Computed values

Crystal, Symmetry, Theory, VRH shear modulus G [GPa], Young's modulus (Voigt–Reuss–Hill average) [GPa], Highest zone-center phonon frequency of the computed cell [cm-1], Isotropic Poisson ratio (VRH), "Speed of sound (longitudinal, polycrystalline) [km/s]", v_t (polycrystal) [km/s]
CsRbSr2Cl6, Cmmm, DFT (PBEsol), 9.60, 25.28, 237.1, 0.317, 3.451, 1.787